InBN2 (space group P-4m2, tetragonal) | r2SCAN+D3(BJ) (remark: doubtful: it includes the strain energy of another functional's geometry) | mixing enthalpy with respect to F-43m BN and F-43m InN: 633.9 meV atom⁻¹